1. ordered VW0.5Mo0.5 [F-43m]: DFT (r2SCAN) wavelength of the reflectance dip 400 nm, reflectance R(λ_dip) 51 %
2. Sr2Pd6As5 [I4/mmm]: DFT (r2SCAN) n(Pd 4d) per atom summed over filled states 9.3, occupied Pd 4d band center relative to the Fermi level -3.20 eV, n(As 4s) per atom summed over filled states 1.7, occupied As 4s band center relative to the Fermi level -11.65 eV, n(As 4p) per atom summed over filled states 3.7, occupied As 4p band center relative to the Fermi level -4.00 eV
3. ordered CeI1.5Cl1.5 [P-6]: r²SCAN+U electron density-of-states effective mass 27 m₀, conduction band effective density of states N_c at 300 K 3.5e+21 per cm³, energy distance to the next-lowest conduction band with the same spin orientation 0.00 eV, separation between E_c↑ and E_c↓ 0.82 eV, hole effective mass m_p* 8.1 m₀, m_h* (DOS) 6.5 m₀
4. Zr [P6_3/mmc]: DFT (r2SCAN) plasma energy 4.37 eV, Fermi velocity v_F (rms) 3.40 ×10⁵ m/s, ρλ 9.49 ×10⁻¹⁶ Ω m², smallest principal plasma frequency 4.29 eV, ω_p,max 4.41 eV, ρλ along the most favorable axis 8.72 ×10⁻¹⁶ Ω m²